Calculated properties

## amorphous gallium zinc oxide with an atomic Ga:Zn ratio of 5:1, O atom (bonded to 3 Ga at 1.80 to 2.17 Å), defect-free, melt-quenched sample 5
LAK on r2SCAN geometries results
remark: such values missed their lab check; a learned potential made the glass; the sign means little, as η is near 1
C_Q (e²qQ/h) of ¹⁷O: -5.27 MHz